Calculated properties

When Co$_{5}$SbO$_{8}$ (No. 15) is calculated with r2SCAN+U (remark: may be too low, without LO-TO splitting), the highest lattice vibrational frequency is 676 cm⁻¹.
When AgSnF$_{5}$ (No. 15) is calculated with HSE, the electronic dielectric constant is 2.19, the RI is 1.48, the linear birefringence is 0.033, the sub-bandgap reflectance is 0.038 and the α$_{e}$ is 7.85 Å³ per formula unit.
We ran r²SCAN on cubic perovskite RbHgF$_{3}$ and found that its strongest IR peak position is 387 cm⁻¹, its band strength A of the most intense IR absorption is 665 km/mol, its sum of IR intensities is 1062 km/mol and its highest infrared-active longitudinal optical mode frequency is 447 cm⁻¹.
When NiCoRhO$_{4}$ (No. 91) is calculated with r2SCAN+U, the one-dimensional rms displacement of Ni atoms at 298 K is 0.066 Å, the one-dimensional rms displacement of Co atoms at 298 K is 0.071 Å, the one-dimensional rms displacement of Rh atoms at 298 K is 0.056 Å and the one-dimensional rms displacement of O atoms at 298 K is 0.075 Å.
We ran r²SCAN on Cu$_{7}$Ag (No. 47) and found that its T$_{c}$ (μ* = 0.10) is 0.00 K and its T$_{c}$ (μ* = 0.16) is 0.00 K.
When Nb2Ru3Ge2 (R3m) (at 300 K) is calculated with r²SCAN, the phonon frequency at 50% of cumulative κ$_{lat}$ (grain size 100 nm) is 114 cm⁻¹ and the phonon frequency at 90% of cumulative κ$_{lat}$ (grain size 100 nm) is 208 cm⁻¹.
When K$_{2}$FeP$_{2}$O$_{7}$ (No. 113) is calculated with r2SCAN+U and HSE06, the highest infrared-active longitudinal optical mode frequency is 1236 cm⁻¹.
We ran r²SCAN on Ga$_{2}$O$_{3}$ (No. 60) (temperature: 300 K) and found that its lattice thermal conductivity along the a axis is 9.4 W/m-K, its b-direction phonon thermal conductivity k$_{ph}$ is 10 W/m-K and its lattice part of the thermal conductivity along c is 8.9 W/m-K. As measured, Ga2O3 (β, C2/m) has a thermal conductivity of 21 W/(m K).
We ran r²SCAN on Y2SiO5 (P21/c) and found that its centroid of the Y-projected phonon DOS is 188 cm⁻¹, its centroid of the Si-projected phonon DOS is 594 cm⁻¹ and its centroid of the O-projected phonon DOS is 464 cm⁻¹.
When Li$_{4}$NCl (No. 166) is calculated with r²SCAN, the strongest IR peak position is 412 cm⁻¹, the band strength A of the most intense IR absorption is 1093 km/mol, the sum of IR intensities is 2670 km/mol and the highest infrared-active longitudinal optical mode frequency is 709 cm⁻¹.
We ran r2SCAN + spin-orbit coupling on hole carriers in CsSb$_{2}$F$_{7}$ (No. 15) and found that its Seebeck coefficient at room temperature and a carrier concentration of 1e+18 cm⁻³ is 628 μV K⁻¹, its Seebeck coefficient at room temperature and a carrier concentration of 1e+19 cm⁻³ is 430 μV K⁻¹, its Seebeck coefficient at room temperature and a carrier concentration of 1e+20 cm⁻³ is 236 μV K⁻¹ and its Seebeck coefficient at room temperature and a carrier concentration of 1e+21 cm⁻³ is 67 μV K⁻¹.
We ran r2SCAN+U on BaMgCoF$_{6}$ (No. 15) and found that its minimum Mg–F interatomic distance is 1.99 Å, its minimum Co–F interatomic distance is 2.04 Å and its minimum Ba–F interatomic distance is 2.61 Å.
When free carriers (electrons) in C$_{6}$H$_{8}$O$_{4}$Zn (No. 2) is calculated with r2SCAN + spin-orbit coupling (remark: The electrons are so heavy that they may hop rather than move in bands, which the calculation assumes), the Seebeck coefficient at room temperature and a carrier concentration of 1e+18 cm⁻³ is -720 μV K⁻¹, the Seebeck coefficient at room temperature and a carrier concentration of 1e+19 cm⁻³ is -522 μV K⁻¹, the Seebeck coefficient at room temperature and a carrier concentration of 1e+20 cm⁻³ is -325 μV K⁻¹ and the Seebeck coefficient at room temperature and a carrier concentration of 1e+21 cm⁻³ is -136 μV K⁻¹.
When Sr3InP3 (Pnma) is calculated with r2SCAN+rVV10, the square root of the a-axis mean-square displacement of Sr at 298 K is 0.105 Å, the b-axis RMS displacement of Sr at 298 K is 0.098 Å, the 298 K rms displacement ⟨u_c²⟩^(1/2) of strontium atoms is 0.106 Å, the square root of the a-axis mean-square displacement of In at 298 K is 0.097 Å, the b-axis RMS displacement of In at 298 K is 0.090 Å and the 298 K rms displacement ⟨u_c²⟩^(1/2) of indium atoms is 0.092 Å.
We ran r²SCAN on BaTa$_{2}$O$_{6}$ (No. 162) (temperature: 600 K) and found that its upper cut-off frequency enclosing 50% of the integrated spectral thermal conductivity κ(ω) is 60 cm⁻¹ and its upper cut-off frequency enclosing 90% of the integrated spectral thermal conductivity κ(ω) is 243 cm⁻¹.
We ran r²SCAN on Sr$_{6}$GeO$_{8}$ (No. 225) and found that its centroid of the Sr-projected phonon DOS is 146 cm⁻¹, its centroid of the Ge-projected phonon DOS is 224 cm⁻¹ and its centroid of the O-projected phonon DOS is 347 cm⁻¹.
When LiNdP4N8 (Pnma) is calculated with r²SCAN, the avg. on-site spring constant k of Li is 78 N/m, the avg. on-site spring constant k of Nd is 162 N/m, the avg. on-site spring constant k of P is 778 N/m and the avg. on-site spring constant k of N is 444 N/m.
We ran r²SCAN on Nb$_{2}$B$_{3}$ (No. 63) and found that its mean coefficient of linear thermal expansion at 1000 K is 7.6 ppm/K and its mean coefficient of linear thermal expansion at 1300 K is 7.8 ppm/K.
When CaMgSe$_{2}$ (No. 166) (temperature: 600 K) is calculated with r²SCAN, the upper cut-off frequency enclosing 50% of the integrated spectral thermal conductivity κ(ω) is 84 cm⁻¹ and the upper cut-off frequency enclosing 90% of the integrated spectral thermal conductivity κ(ω) is 149 cm⁻¹.
We ran r²SCAN on O 1s in BiTa$_{7}$O$_{19}$ (No. 188) (reference: IrO2, in space group 136) and found that its E$_{B}$ measured from E$_{VBM}$ is 527.97 eV, its core-level binding energy shift is -2.03 eV, its core-level shift excluding final-state screening is -3.35 eV and its screening correction to the initial-state core-level shift is 1.32 eV.
We ran r2SCAN+U on NbV2O6 (P1) (at 300 K) and found that its upper cut-off frequency enclosing 50% of the integrated spectral thermal conductivity κ(ω) is 76 cm⁻¹ and its upper cut-off frequency enclosing 90% of the integrated spectral thermal conductivity κ(ω) is 230 cm⁻¹.
When Ni$_{2}$GaSe$_{2}$S (No. 9) is calculated with r²SCAN (remark: may be too low, without LO-TO splitting), the highest lattice vibrational frequency is 374 cm⁻¹.
When BaMg2Si2 (I4/mmm) is calculated with HSE06 + spin-orbit coupling, the thermoelectric power of the undoped crystal at room temperature with density-of-states scattering is 8 μV K⁻¹, the thermoelectric power of the undoped crystal at 600 K with density-of-states scattering is 10 μV K⁻¹ and the thermoelectric power of the undoped crystal at 900 K with density-of-states scattering is 12 μV K⁻¹.
We ran HSE06 + spin-orbit coupling on hole carriers in Si$_{5}$O(PO$_{4}$)$_{6}$ (No. 148) (remark: The holes are so heavy that they may hop rather than move in bands, which the calculation assumes) and found that its Seebeck coefficient at room temperature and a carrier concentration of 1e+18 cm⁻³ is 738 μV K⁻¹, its Seebeck coefficient at room temperature and a carrier concentration of 1e+19 cm⁻³ is 539 μV K⁻¹, its Seebeck coefficient at room temperature and a carrier concentration of 1e+20 cm⁻³ is 342 μV K⁻¹ and its Seebeck coefficient at room temperature and a carrier concentration of 1e+21 cm⁻³ is 146 μV K⁻¹.
We ran r²SCAN on MgAs4 (P41212) and found that its strongest IR peak position is 251 cm⁻¹, its band strength A of the most intense IR absorption is 177 km/mol, its sum of IR intensities is 801 km/mol and its highest infrared-active longitudinal optical mode frequency is 300 cm⁻¹.
When Cr$_{4}$SnS$_{8}$ (No. 216) is calculated with r²SCAN, the average volume per atom is 19.7 A^3/atom.
When InSnTe$_{3}$ (No. 12) is calculated with r2SCAN+rVV10, the centroid of the In-projected phonon DOS is 93 cm⁻¹, the centroid of the Sn-projected phonon DOS is 95 cm⁻¹ and the centroid of the Te-projected phonon DOS is 86 cm⁻¹.
When MgS (No. 160) is calculated with r²SCAN, the largest longitudinal component of the piezoelectric stress tensor in any direction is 0.43 C/m², the effective d$_{33}$ along the optimum direction is 7.1 pC/N, the maximum shear piezoelectric response d$_{shear}$ is 10.8 pC/N, the absolute value of the hydrostatic piezoelectric modulus d$_{h}$ is 0.3 pC/N, the max. longitudinal piezo voltage constant g is 117 mV m/N and the square of the maximum thickness-mode electromechanical coupling factor is 3.2 %.
When CaInMo$_{2}$O$_{8}$ (No. 82) is calculated with r2SCAN+U and HSE06, the electronic dielectric constant is 4.86, the lattice contribution to the permittivity ε$_{latt}$ is 12.5, the RI is 2.20, the linear birefringence is 0.137, the sub-bandgap reflectance is 0.141 and the α$_{e}$ is 19.6 Å³ per formula unit.
We ran r²SCAN on InGa$_{3}$O$_{6}$ (No. 8) and found that its average static dielectric constant is 13.4, its mean polar optical phonon energy is 57 meV and its ⟨ħω_ph⟩ is 46 meV.
We ran r²SCAN on IrPSe (Pca21) (remark: signs depend on the cell's orientation) and found that its piezoelectric constant e$_{15}$ is 0.05 C/m², its piezoelectric constant e$_{24}$ is -0.09 C/m², its piezoelectric constant e$_{31}$ is 0.09 C/m², its piezoelectric constant e$_{32}$ is -0.24 C/m² and its piezoelectric constant e$_{33}$ is 0.04 C/m².
We ran r2SCAN+rVV10 on KSbSeS (P-1) (at 300 K) and found that its lattice heat conductivity is 1.4 W/m-K, its isotopically pure lattice thermal conductivity is 1.4 W/m-K, its lattice thermal conductivity at a grain size of 100 nm is 1.2 W/m-K, its lattice component of thermal diffusivity is 1.1 mm²/s, its C$_{V}$/V is 1.30 MJ/(m³ K) and its mode-heat-capacity-weighted average anharmonic linewidth as a percentage of frequency is 3.9.